At the DFT-PBEsol level, ordered GaAs0.75Sb0.25 (P3m1) shows a frequency of the lowest Γ-point optical mode (negative values denote imaginary frequencies) of 38.99 cm-1, an average lattice thermal conductivity at 300 K of 18.73 W/(m K), a κ_lat ⊥ c at 300 K of 20.53 W/(m K), a phonon thermal conductivity along the c-axis at 300 K of 15.14 W/(m K) and a direction-averaged lattice contribution to the thermal conductivity at 300 K with every element isotopically pure of 19.06 W/(m K). According to r2SCAN+rVV10, Zn2Pb3Se5 (R3m) (under biaxial strain of +1% in the (0001) plane) has a frequency of the lowest Γ-point optical mode (negative values denote imaginary frequencies) of 20.59 cm-1. At the Stillinger-Weber (force field) level, ZnHgCd4Se6 (P3m1) shows a frequency of the lowest Γ-point optical mode (negative values denote imaginary frequencies) of 28.67 cm-1. At the PET-MAD-S 1.6 (machine-learned potential) level, PdAg2Cu (I4/mmm) shows a frequency of the lowest Γ-point optical mode (negative values denote imaginary frequencies) of 118.9 cm-1.